[r2SCAN+rVV10] amorphous InGaZnO4, reaction Zn-O + H2O → Zn-OH + H-O of one molecule with one Zn-O bond, at one 1.89 Å bond picked as typical, with the attacked Zn bonded to 4 O, and the leaving O to 2 Ga and 1 Zn at angles of 114° and 128° to the bond, before the molecule comes (remark: a learned potential made the glass): partial charge of the attacked zinc from Bader analysis = 1.29 e, net atomic charge of the leaving O from Bader analysis = -1.29 e